Zn/Si co-substituted wurtzite AlN with cation-site fractions of 8.33% Zn and 8.33% Si, (0001) film at +3% biaxial strain, one quasi-random Al40Zn4Si4N48 cell, uniform polarization reversal through the layered hexagonal structure by LDA (remark: the same calculation in r2SCAN+rVV10 missed its lab check; real films switch at far lower fields) -> forward-switching intrinsic E$_{c}$, from the steepest gradient of the energy–polarization path 23.4 MV/cm, E$_{c}$,int from the path's maximum slope, backward direction 23.9 MV/cm